Simulation summary

## HgMn3O7 (space group R-3)
r2SCAN+U results
other spins edge below the valence band top: 0.43 eV
other spins edge above the conduction band bottom: 0.78 eV

## Cl₆In₂MnV (space group P1̄)
r2SCAN+U results
other spins edge below the valence band top: 0.92 eV
other spins edge above the conduction band bottom: 0.18 eV

## C₈H₁₀CuN₈O₆ (space group P1̄)
r2SCAN+rVV10 results
other spins edge below the valence band top: 0.07 eV
other spins edge above the conduction band bottom: 1.48 eV

## PbFCl-type EuBrF (space group P4/nmm)
r2SCAN meta-GGA results
other spins edge below the valence band top: 4.12 eV
other spins edge above the conduction band bottom: 0.34 eV

## CoFeCm₂O₆ (space group P2₁/c)
r2SCAN+U results
other spins edge below the valence band top: 0.46 eV
other spins edge above the conduction band bottom: 0.43 eV

## Bi₂F₁₂Mn (space group P1)
r2SCAN+U results
other spins edge below the valence band top: 0.04 eV
other spins edge above the conduction band bottom: 0.23 eV

## CuRe2O8 (space group P-1)
r2SCAN+U+rVV10 results
other spins edge below the valence band top: 0.30 eV
other spins edge above the conduction band bottom: 1.55 eV

## MnCr2Se2S2 (space group F-43m)
r2SCAN meta-GGA results
other spins edge below the valence band top: 0.39 eV
other spins edge above the conduction band bottom: 0.56 eV

## Ca₂Nb₂NiO₈ (space group C2/c)
r2SCAN+U results
other spins edge below the valence band top: 0.27 eV
other spins edge above the conduction band bottom: 0.28 eV

## CsS₈Tl₂U₃ (space group Cm)
r2SCAN+rVV10 results
other spins edge below the valence band top: 1.03 eV
other spins edge above the conduction band bottom: 1.00 eV

## CsAg2HfF8 (space group C2/m)
r2SCAN meta-GGA results
other spins edge below the valence band top: 0.31 eV
other spins edge above the conduction band bottom: 3.27 eV

## AsCl₆KNi (space group P312)
r2SCAN+U+rVV10 results
other spins edge below the valence band top: 0.07 eV
other spins edge above the conduction band bottom: 0.82 eV